## W₂Mn₄BeB₂ in I4/mcm
DFT (r2SCAN) results
E_f: -0.20 eV/atom

## Na₂HgF₄ in Cmmm
hybrid DFT (HSE06) results
magnetic moment per atom: 0.00 μB per atom

## Na₂WTcO₆ in P2₁/m
DFT (r2SCAN) results
theoretical density: 6.27 g/cm³
decomposition energy ΔEd (compound minus competing phases): 19 meV atom⁻¹
cohesive energy (E_coh): 5.46 eV/atom

## monoclinic Li₃InCl₆
DFT (PBEsol) results
E_f: -1.58 eV/atom

## LaSeI in P63/mmc
HSEsol results
average volume per atom: 28.5 A^3/atom

## Ca₄MnO₅ in R3̄m
r2SCAN+U results
site magnetic moment (max.): 4.34 Bohr magnetons
Js: 0.00 T
E(lowest non-FM order) − E(FM): -4 meV per magnetic atom

## ordered Cs₀.₇₅Li₀.₂₅Pb in Pmn2₁
DFT (r2SCAN) results
E_f: -0.31 eV/atom

## RhPdPb in Pnma
DFT (r2SCAN) results
average volume per atom: 17.3 A^3/atom

## MgNi₃GeSe₂ in R3̄m
DFT (r2SCAN) results
average volume per atom: 15.9 A^3/atom

## Nb₃SeBr₇ in P3m1
DFT (r2SCAN) results
average volume per atom: 27.2 A^3/atom

## CoTi₃S₆ in P3̄1c
DFT (r2SCAN) results
remark: the magnetic order is undecided
magnetic moment per atom: 0.00 μB per atom
measured: CoTi3S6 (phase not stated): saturation moment per atom 0.05 μB (saturation moment, per intercalated metal atom)

## Ba₃Lu₂O₆ in R3̄c, element: Lu
r2SCAN, harmonic results
r2SCAN-calculated lowest optical vibrational frequency at Γ (minus sign for imaginary modes): 69 cm-1
max. phonon frequency at q = 0 (r2SCAN, without NAC): 578 cm-1
lowest cell-doubling phonon frequency (r2SCAN, negative if imaginary): 48 cm-1
frequency of the leading phonon instability in r²SCAN (negative, 0 if no mode is unstable): 0 cm-1
highest lattice vibrational frequency from the r2SCAN meta-GGA: 591 cm-1
mode-averaged phonon frequency ω_avg from the r2SCAN meta-GGA: 234 cm-1

## half-Heusler LiMgSb in F-43m
rev-vdW-DF2 results
E_f: -0.60 eV/atom

## LiMn₂SnN in P4/mmm
DFT (PBE) results
average volume per atom: 12.6 A^3/atom

## AgB5S8 in Imm2
hybrid DFT (HSE06) results
theoretical smallest direct gap: 2.38 eV

## K2BaFe6O11 in P4bm
DFT (r2SCAN) results
average volume per atom: 15.6 A^3/atom

## RbTl(SO₄)₂ in R32
DFT (r2SCAN) results
E_f: -1.50 eV/atom

## Cs₂SrCeI₆ in C2/m
r2SCAN+U results
remark: the magnetic order is undecided
magnetic moment per atom: 0.20 μB per atom

## RbBBrF₃ in C2/m
r2SCAN+rVV10 results
theoretical band gap: 6.01 eV

## SrLaNiRuO6 in R3
r2SCAN+U results
average volume per atom: 12.1 A^3/atom

## YHBr₂ in P6₃/mmc
r2SCAN+rVV10 results
E_f: -1.76 eV/atom

## V5Sn2Si in I4/mcm
DFT (r2SCAN) results
average volume per atom: 15.9 A^3/atom

## Pb2HgO2Cl2 in C2/m
hybrid DFT (HSE06) results
average volume per atom: 23.0 A^3/atom

## La3Tl2 in I4/mmm
a learned potential, on a structure that the potential relaxed and DFT didn't results
volume after relaxation with a machine-learning interatomic potential instead of DFT: 31.55 A^3/atom
MLFF formation energy E_form of the MLFF-optimised structure without DFT re-optimisation: -0.409 eV/atom
machine-learned force field energy above the hull of competing phases (MLFF-optimised geometry, not optimised by DFT): 74 meV atom⁻¹